Simulation summary

Crystal & Symmetry & Case & Method & Remark & ω_max(Γ) [cm⁻¹] \\
\hline
ordered Mg0.5Zn0.5Se & P3m1 & under 3 GPa & DFT-PBEsol & without LO-TO splitting & 312 \\